First-principles data

1. MgHgSe2 in Pmn21, at 300 K: r²SCAN+rVV10 wavenumber below which modes carry 50% of the heat in a polycrystal with 100 nm grains 64 cm⁻¹, wavenumber below which modes carry 90% of the heat in a polycrystal with 100 nm grains 101 cm⁻¹
2. Al9Rh2 in P21/c, at a temperature of 300 K: r²SCAN (remark: metallic, and in good metals electrons carry most of the heat; the lattice part leaves out scattering by electrons, so may be too high) lattice thermal conductivity (k_L) 2.4 W/(m K), isotopically pure lattice thermal conductivity 2.4 W/(m K), lattice thermal conductivity including grain-boundary scattering (100 nm grains) 1.9 W/(m K), lattice component of thermal diffusivity 1.1 mm²/s, constant-volume heat capacity 2.32 MJ/(m³ K), heat-capacity-weighted mean anharmonic linewidth relative to frequency (%) 3.3
3. Cs2LiO4V in Cmc21, hole transport: r²SCAN+SOC (remark: The holes are so heavy that they may hop rather than move in bands, which the calculation assumes) 300 K Seebeck coefficient when doped to 1e+18 carriers per cubic centimeter 772 μV/K, 300 K Seebeck coefficient when doped to 1e+19 carriers per cubic centimeter 573 μV/K, 300 K Seebeck coefficient when doped to 1e+20 carriers per cubic centimeter 375 μV/K, 300 K Seebeck coefficient when doped to 1e+21 carriers per cubic centimeter 177 μV/K
4. CuIn5S4Se4 in P-42m: r²SCAN+rVV10 root-mean-square displacement of sulfur along the c axis at 298 K 0.112 angstrom, S RMS displacement ⊥ c at 298 K 0.127 angstrom